First-principles data

Li3MnSb4O12 (space group P1, no. 1)
functional: r²SCAN+U
cell volume per atom: 11.0 Å3/atom